DFT results

orthorhombic WSi₂ (tungsten disilicide) (space group Pnma, orthorhombic) ((001) plane strained biaxially by +1.6%, remaining dimensions unchanged) was studied in PBEsol, where its density of states within about 0.4 eV of the Fermi level equals 0.107 states/eV per atom, its energy relative to the unstrained cell equals 10.79 meV/atom and its mean in-plane stress, positive in tension equals 7.414 GPa.
orthorhombic Y₅ScIr₃Pd₃ (space group Imm2, orthorhombic) was studied in r2SCAN+SOC, where its density of states within about 0.4 eV of the Fermi level equals 0.475 states/eV per atom.
tetragonal ordered Pt₂CuIn₀.₅Ga₀.₅ (space group P4/mmm, tetragonal) (fixed Pt₄Ag₂InGa cell) was studied in r2SCAN, where its density of states within about 0.4 eV of the Fermi level equals 0.322 states/eV per atom.
orthorhombic Zr₃Ti₂Si₃ (space group Cmcm, orthorhombic) ((100) plane strained biaxially by +1%, remaining dimensions unchanged) was studied in PBEsol, where its density of states within about 0.4 eV of the Fermi level equals 0.893 states/eV per atom, its energy relative to the unstrained cell equals 3.190 meV/atom and its mean in-plane stress, positive in tension equals 2.966 GPa.
monoclinic Ba₃Sr₃Ir₃Al₂Ga (space group Cm, monoclinic) (uniaxially strained by -1.6% along [010]) was studied in r2SCAN+D3(BJ)-ATM+SOC, where its density of states within about 0.4 eV of the Fermi level equals 0.758 states/eV per atom.
tetragonal Lu₂Cu₂S₅ (space group P4₂/m, tetragonal) was studied in HSE06, where its density of states within about 0.4 eV of the Fermi level equals 0.240 states/eV per atom.
monoclinic NbW₃Ni₄Ge₄ (space group Pm, monoclinic) ((001) plane strained biaxially by +1.5%, remaining dimensions unchanged) was studied in r2SCAN, where its density of states within about 0.4 eV of the Fermi level equals 0.441 states/eV per atom, its energy relative to the unstrained cell equals 9.326 meV/atom and its mean in-plane stress, positive in tension equals 7.014 GPa.
Within PBEsol, monoclinic MoCrSb₄ (space group Cm, monoclinic) is found to have a density of states within about 0.4 eV of the Fermi level of 0.534 states/eV per atom and a largest spin moment on one atom of 1.812 μB.
Within PBEsol, trigonal VTi₂Si₃C₆ (space group P3m1, trigonal) (P = 8 GPa) is found to have a density of states within about 0.4 eV of the Fermi level of 0.293 states/eV per atom.
Within MS1, orthorhombic AgGaSe₂ (silver gallium selenide) (space group Ama2, orthorhombic) is found to have a density of states within about 0.4 eV of the Fermi level of 0.151 states/eV per atom.
monoclinic Mn₅Co₂Ni₅ (space group C2/m, monoclinic) was studied in PBEsol (remark: doubtful), where its density of states within about 0.4 eV of the Fermi level equals 1.139 states/eV per atom, its spin polarisation near the Fermi level equals 12.61 % and its largest spin moment on one atom equals 2.768 μB.
Ga5Te6 (space group C2/m) was studied in LDA, where its density of states within about 0.4 eV of the Fermi level equals 0.322 states/eV per atom.